| Compound | Symmetry | experimental value | Method | Longitudinal speed of sound [km/s] | Transverse speed of sound [km/s] | Debye temperature [K] |
|---|---|---|---|---|---|---|
| CaWO4 | I41/a | longitudinal speed of sound = 4.697 km/s (tetragonal, 293 K, Hill average of measured adiabatic single-crystal elastic constants), transverse speed of sound = 2.466 km/s (tetragonal, 293 K, Hill average of single-crystal elastic constants), Debye temperature = 349.1 K (tetragonal, 293 K, from elastic constants, Hill average of measured adiabatic single-crystal elastic constants) | vdW-DF2 | 4.66 | 2.52 | 346 |
| boron carbide | Cm | B4C (R-3m): transverse speed of sound = 8.74 km/s (ceramic, 298 K, hot-pressed, 97% purity, about 99% dense, unstressed, ultrasonic pulse-echo); B4C (rhombohedral, R-3m): longitudinal speed of sound = 13780 m/s (300 K, near B4C), Debye temperature = 1300 K | SCAN | 14.5 | 9.19 | 1555 |
| rock-salt rubidium bromide | - | longitudinal speed of sound = 2.58 km/s (B1, polycrystal), transverse speed of sound = 1.387 km/s (rock salt, single crystal, 295 K, Hill average of single-crystal constants, ultrasonic pulse), Debye temperature = 130 K (measured at about half the Debye temperature) | rVV10 | 2.76 | 1.47 | 131 |
| rutile MnF2 | P42/mnm | longitudinal speed of sound = 5.71 km/s (rutile, polycrystal), transverse speed of sound = 2.841 km/s (rutile, 300 K, Hill average of single-crystal constants, pulse ultrasonic), Debye temperature = 367 K (rutile type, derived from elastic constants) | vdW-DF2 | 5.66 | 2.64 | 358 |
| GdRh | Pm-3m | Debye temperature = 198 K (CsCl type, polycrystal, calorimetric, heat pulse calorimetry) | RPBE | 3.62 | 1.70 | 205 |
| iron disilicide | Cmce | Debye temperature = 630 K (0 K, calorimetric, heat capacity) | DFT (PBEsol) | 8.61 | 5.19 | 742 |
| cadmium silicon phosphide chalcopyrite | - | Debye temperature = 282 K (chalcopyrite) | DFT (PBE) | 5.72 | 3.18 | 375 |
| rock-salt silver bromide | Fm-3m | longitudinal speed of sound = 2.9 km/s, Debye temperature = 140 K (calorimetric) | SCAN | 3.07 | 1.29 | 149 |